DFT results

We ran r2SCAN+rVV10 on WC-type ZrS in P-6m2 and found that its volumetric mass density is 5.76 g/cm^3, its decomposition energy (negative if stable) is -209 meV per atom, its E_coh per atom is 6.43 eV atom⁻¹ and its N(E_F) is 0.07 per eV per atom.
When CaNi2Zn3 in P6/mmm is calculated with r2SCAN meta-GGA, the volumetric mass density is 6.36 g/cm^3, the decomposition energy (negative if stable) is -37 meV per atom, the E_coh per atom is 2.93 eV atom⁻¹ and the N(E_F) is 0.51 per eV per atom.
We ran DFT (PBEsol) on LiRhIn2 in Fm-3m and found that its volumetric mass density is 8.50 g/cm^3 and its N(E_F) is 0.36 per eV per atom.
We ran r2SCAN+rVV10 on Bi₄TlNa in Cmcm and found that its volumetric mass density is 9.49 g/cm^3, its decomposition energy (negative if stable) is 49 meV per atom, its E_coh per atom is 2.37 eV atom⁻¹ and its N(E_F) is 0.47 per eV per atom.
When Hf3Pd4As4 in Immm is calculated with r2SCAN meta-GGA, the volumetric mass density is 11.07 g/cm^3, the decomposition energy (negative if stable) is 159 meV per atom, the E_coh per atom is 4.96 eV atom⁻¹ and the N(E_F) is 0.29 per eV per atom.
We ran r2SCAN meta-GGA on RuSm₂ in Pnma and found that its volumetric mass density is 8.89 g/cm^3, its decomposition energy (negative if stable) is 35 meV per atom and its N(E_F) is 0.64 per eV per atom.
When V3O5 in P2/c is calculated with r2SCAN+U, the volumetric mass density is 4.69 g/cm^3 and the decomposition energy (negative if stable) is -12 meV per atom. Experiment gives V3O5 (P2/c) a density of 4.72 g/cm³ (low-temperature phase, 298 K, calculated from X-ray cell).
We ran r2SCAN meta-GGA on Ba4O3 in R-3m and found that its volumetric mass density is 5.40 g/cm^3, its decomposition energy (negative if stable) is 57 meV per atom, its E_coh per atom is 4.70 eV atom⁻¹ and its N(E_F) is 0.40 per eV per atom.
When Bi₈Ga₁₅RuP₈ in C2 is calculated with r2SCAN+rVV10, the volumetric mass density is 6.41 g/cm^3, the decomposition energy (negative if stable) is 160 meV per atom, the E_coh per atom is 3.30 eV atom⁻¹ and the N(E_F) is 0.17 per eV per atom.
When MoNbTa in Fmm2 is calculated with r2SCAN meta-GGA, the volumetric mass density is 11.94 g/cm^3, the decomposition energy (negative if stable) is 67 meV per atom, the E_coh per atom is 6.74 eV atom⁻¹ and the N(E_F) is 0.86 per eV per atom.
When Al₄AuRu₃ in Pmmm is calculated with r2SCAN meta-GGA, the volumetric mass density is 9.19 g/cm^3, the decomposition energy (negative if stable) is -4 meV per atom, the E_coh per atom is 5.31 eV atom⁻¹ and the N(E_F) is 0.19 per eV per atom.
We ran r2SCAN+rVV10 on wurtzite MgSe and found that its volumetric mass density is 3.29 g/cm^3 and its E_coh per atom is 3.71 eV atom⁻¹. In the lab, MgSe (phase not stated) shows a cohesive energy of 662 kJ/mol (heats of formation). In the lab, MgSe (rock salt, Fm-3m) shows a density of 4.21 g/cm³.
We ran r2SCAN meta-GGA on Mn2Al3Si2 in Cm and found that its volumetric mass density is 4.45 g/cm^3, its decomposition energy (negative if stable) is 130 meV per atom, its E_coh per atom is 3.94 eV atom⁻¹ and its N(E_F) is 0.28 per eV per atom.
When α-La₂S₃ is calculated with r2SCAN meta-GGA, the volumetric mass density is 4.92 g/cm^3, the decomposition energy (negative if stable) is -63 meV per atom and the E_coh per atom is 5.85 eV atom⁻¹. Measurements on it find a density of 5 g/cm³ (orthorhombic). Measurements on La2S3 (phase not stated) find a cohesive energy of 6.04 eV per atom (heats of formation).
When Bi₂PtSr₃ in Pnma is calculated with r2SCAN+rVV10, the volumetric mass density is 7.39 g/cm^3, the E_coh per atom is 3.86 eV atom⁻¹ and the N(E_F) is 0.03 per eV per atom.
We ran DFT (PBEsol) on Sc₄C₂As in Cmcm and found that its volumetric mass density is 4.23 g/cm^3, its decomposition energy (negative if stable) is -11 meV per atom and its N(E_F) is 0.39 per eV per atom.